{"formula": "TiS₂", "sg": "Fm3̄m", "case": "4 GPa", "xc": "PW91", "remark": "doubtful: it includes the strain energy of another functional's geometry", "relative enthalpy ΔH vs. the P42/nmc polymorph [meV per atom]": 82.24}